Computed values

We ran r2SCAN+D3(BJ) on Ba2AuCuAs2 (space group No. 187) (remark: doubtful: it includes the strain energy of another functional's geometry) and found that its formation energy per atom is -1.0 eV/atom. When Mn2Li5Ga (space group No. 55) is calculated with PET-OMat-S (machine-learned potential), the formation energy per atom is 0.1 eV/atom. We ran r²SCAN on Cd2Zn5Se7 (space group No. 160) and found that its formation energy per atom is -0.8 eV/atom. When LiZrPdTl (space group No. 215) is calculated with mBEEF, the formation energy per atom is -0.5 eV/atom.